When a sheet of HfSeO is calculated with DFT-PBEsol (remark: doubtful), the valence band maximum below the vacuum level is 3.6 eV. We ran DFT-PBEsol on hcp strontium [P63/mmc] (remark: doubtful) and found that its mean Fermi speed is 2.440 10⁵ m/s and its basal-plane Drude plasma energy ħω_p is 1.904 eV. When Co15Al4 [P4/mmm] is calculated with DFT-PBEsol, the calculated bandgap energy is 0.0 eV. When yttrium orthoniobate (YNbO4) [P-4m2] (under an applied pressure of 4 GPa) is calculated with revTPSS (remark: doubtful), the CBM effective mass is 0.58 mₑ.